Simulation summary

elemental silicon (Si), (O_i + Au_Si) complex, charge 0, spin 1/2, about Cs symmetry, nucleus: Si with 1 O at 1.62 Å, 2 Si at 2.33 Å and 1 Au at 2.42 Å, 3.99 Å from the atom with the most spin / DD-PBE0 on HSE06 geometries / spin-up minus spin-down electron count in the atom's Voronoi cell: 0.012 electrons
monoclinic hafnium dioxide (#14), W_Hf center, charge 0, spin 1, about C1 symmetry, nucleus: Hf with 7 O at 2.04 to 2.25 Å, 3.41 Å from the atom with the most spin, mean of 2 alike / DD-PBE0 on HSE06 geometries / spin-up minus spin-down electron count in the atom's Voronoi cell: 0.006 electrons